Simulation summary

CsLi2BiBr6 (R-3, no. 148) / PET-OMat-S+D3(BJ) (machine-learned potential) / mean atomic volume: 35.8 Å³ per atom
Pd3AuZn4 (110) (P4/mmm, no. 123), 10.2 Å thick film / HSE (remark: doubtful: it includes the strain energy of another functional's geometry) / γ_surf: 1.20 J/m^2
ZrSSe (P63mc), neutral O interstitial, 24-atom cell, from the pure elements / r2SCAN+D3(BJ) / formation energy: -1.21 eV
HfZrVS6 (Cm, no. 8) / DFT-LDA (remark: doubtful: it includes the strain energy of another functional's geometry) / enthalpy of formation: -1.51 eV atom⁻¹
AsP3 (R3, no. 146), Si incorporated on the As sublattice, 1 of 18 replaced / DFT-LDA (remark: doubtful: it includes the strain energy of another functional's geometry) / substitution energy E_sub: 0.54 eV
CsAgF3 (I4/mcm, no. 140), O incorporated on the F sublattice (5-fold site), 8.33% O substitution / r2SCAN+rVV10 / electronic density of states near the Fermi level (within about 0.4 eV): 0.444 states/eV per atom
Ba2Pt4Ga3Sb (C222, no. 21), Zn incorporated on the Pt sublattice (site 1 of 3), 1 of 12 replaced / r2SCAN+SOC / electronic density of states near the Fermi level (within about 0.4 eV): 0.400 states/eV per atom
K2TlBr3 (001) (Immm, no. 71), 20.9 Å thick film / HSE12 / calculated bandgap energy: 4.58 eV
Pd4AuZn5 (110) (P4/mmm, no. 123), 8.1 Å thick film / r²SCAN (remark: doubtful) / electronic density of states near the Fermi level (within about 0.2 eV): 0.402 states/eV per atom
FrKCl2 (11-20) (R-3m, no. 166), 4.7 Å thick film / HSE12s+SOC / conduction band minimum below the vacuum level: 1.25 eV
Ca2HfIr3 (P6_3/mmc, no. 194) / r²SCAN / mean atomic volume: 19.2 Å³ per atom
HfGeO4 (P-42_1m, no. 113), Ga incorporated on the Ge sublattice, 1 of 4 replaced / r2SCAN+D3(BJ)-ATM / calculated widest band gap in the vicinity of the Fermi level: 3.581 eV / calculated E_gap (HOMO-LUMO): 0.000 eV
K2NaCdF6 (I4/m, no. 87), Hg incorporated on the Cd sublattice, 1 of 4 replaced / r²SCAN / electronic density of states near the Fermi level (within about 0.4 eV): 0.528 states/eV per atom
SrLa4Ag5, (110) film, approx. thickness 8 Å, Cd instead of the outermost Ag / HSE / calculated bandgap energy: 0.00 eV
ordered Cd0.5Hg0.5S (11-20) (P3m1, no. 156), 10.4 Å thick film / r²SCAN / conduction band minimum below the vacuum level: 4.38 eV
Ni4Ag3In3 (P-3m1), neutral C interstitial, 30-atom cell / DFT-LDA / electronic density of states near the Fermi level (within about 0.4 eV): 0.544 states/eV per atom